DFT results

interstitial H in amorphous In-Ga-Zn-O with an In:Ga:Zn atomic ratio of 1:3:2 by DD-PBE0 (remark: a learned potential made the glass; the activation energy is too high, to judge by measurements) -> standard deviation over samples of the long-range migration barrier from the deepest site (charge +1) 0.14 eV